Simulation summary

Task: estimate the r2SCAN+rVV10//rev-vdW-DF2 result for MoO2F2* → MoO2F* + F* on Mo(110) precovered with 3.6 C2H5/nm² (1.12 nm² surface supercell) (remark: the same calculation in rev-vdW-DF2 missed its lab check on clean surfaces' barriers).
Answer: activation energy from the adsorbed reactant 0.50 eV, saddle-point energy with respect to the gaseous reactant -3.95 eV and transition-state destabilization relative to the clean surface, both energies referenced to the gas (positive = less stable) 0.16 eV

Task: estimate the r2SCAN+rVV10//rev-vdW-DF2 result for dissociation of adsorbed HCOOH into adsorbed HCO and OH on Rh(111) with 1.9 cyclopentadienyl (Cp) per nm² already adsorbed (1.57 nm² surface supercell) (remark: the same calculation in rev-vdW-DF2 missed its lab check on clean surfaces' barriers; an adsorbed state may be short-lived; the slab's lower magnetic state isn't used).
Answer: activation energy from the adsorbed reactant 0.21 eV

Q: What does RPBE//rev-vdW-DF2 give for SiHF(ads) → SiH(ads) + F(ads) on the Ir(100) surface?
A: The activation energy from the adsorbed reactant is 1.56 eV.

Q: What does RPBE//rev-vdW-DF2 give for the reaction Ru(CH2CHCH2)2* → Ru(CH2CHCH2)* + CH2CHCH2* on Ru(0001) (remark: close to its periodic image, so may depend on the cell's size)?
A: The activation energy from the adsorbed reactant is 0.38 eV.